Crystal, Symmetry, Method, Mixing energy relative to SnGeS₂Se₂ and SnSiS₂Se₂ in the C2/m structure [meV atom⁻¹]
Sn₂SiGeS₄Se₄, "P-1, no. 2", rev-vdW-DF2, -1.897